stannite copper zinc tin sulphide, Pt incorporated on the Zn sublattice, on 1 of 4 sublattice sites | DFT-PBEsol (remark: doubtful: the moment doesn't fit the electron count, so bands are partly filled on this k-mesh) | net spin moment of the cell 0.666 μB | largest spin moment on one atom 0.154 μB
lithium antimony hexafluoride (space group R3̄, #148), Hg incorporated on the Li sublattice, on 1 of 4 sublattice sites | PBEsol+D3(BJ) | net spin moment of the cell 0.926 μB | largest spin moment on one atom 0.372 μB
barium scandium oxide (Ba₃Sc₄O₉) (space group R3̄m, #166), Mn incorporated on the Sc sublattice (site 2 of 2), on 1 of 12 sublattice sites | DFT-PBEsol | net spin moment of the cell 4 μB | largest spin moment on one atom 3.256 μB
Na₂Cu₃Ge₄O₁₂ (space group P1̄, #2), Si incorporated on the Ge sublattice (5-fold site), on 1 of 8 sublattice sites | DFT-PBEsol (remark: not the ground state) | net spin moment of the cell 6 μB | largest spin moment on one atom 0.617 μB